Calculated properties

the reaction cyclo[CCH(O)CH2CH2CCHCH2CH2]* → cyclo[CCH(O)CH2CH2CCHCH2CH]* + H* on Ru(0001) | optB88-vdW//rev-vdW-DF2 (remark: the same calculation in rev-vdW-DF2 missed its lab check) | transition-state energy relative to the adsorbed reactant: 0.39 eV
monoclinic P21/c phase of ZrO₂ with 4.69% uncompensated vacancies on the O sublattice, fully relaxed Zr₃₂O₆₁ supercell | r2SCAN+rVV10 | crystallographic density: 5.803 g/cm³ | effective IR-active phonon frequency: 356 cm-1
Si0.5Ge0.5(100)-(2×1), with one H on each dimer atom, etch step (*Ge)(*GeH)(*Si)SiH + HF(g) → (*Ge)(*GeH)(*Si)SiF + H2(g) (HF replacing H), at a site where one Si atom starts bonded to H at 1.49, Si at 2.36, Ge at 2.40, Ge at 2.45 Å, 1.22 nm² cell | transition-state theory on ωB97M-V//r2SCAN+rVV10 (remark: r2SCAN+rVV10 missed its lab check on barriers; one random arrangement of the alloy) | log10 of the rate of passing over the activation barrier in s⁻¹ per available site, gas reactant at 1 Torr, 25 °C: -17.5 | log10 of the rate of passing over the activation barrier in s⁻¹ per available site, gas reactant at 1 Torr, 250 °C: -8.6 | log10 of the rate of passing over the activation barrier in s⁻¹ per available site, gas reactant at 1 Torr, 600 °C: -3.7 | common logarithm of the elementary-step rate constant in s⁻¹ at 25 °C, referenced to the adsorbed state: -11.6 | common logarithm of the elementary-step rate constant in s⁻¹ at 250 °C, referenced to the adsorbed state: -1.4
amorphous Ga-Zn oxide (Ga:Zn = 1:5), O atom (bonded to 1 Ga and 2 Zn; 3.91 Å from the defect) at an O vacancy (charge 0; the missing O was bonded to 1 Ga and 2 Zn; nearest metals Ga at 1.6 Å, Zn at 1.6 Å, Zn at 1.7 Å, Zn at 3.2 Å and Ga at 3.3 Å) | LAK on r2SCAN geometries (remark: such values missed their lab check; a learned potential made the glass) | nuclear quadrupole coupling constant C_Q of ¹⁷O: 3.57 MHz